Computed values

compound; space group; system; functional; remark; axial ⁶³Cu hyperfine coupling b (A∥ = a + 2b) [MHz]
quartz (SiO2); P3221, #154; Cu–N defect pair (Cu_i–N_O), charge +1, spin 1/2, about C1 symmetry, nucleus: Cu with 1 N at 1.82 Å and 3 O at 1.93 to 2.31 Å, part of the defect and with the most spin; PBEsol on HSE06 geometries; "transition-metal guests' couplings missed their lab check; the orbital term is left out, and may be large"; 178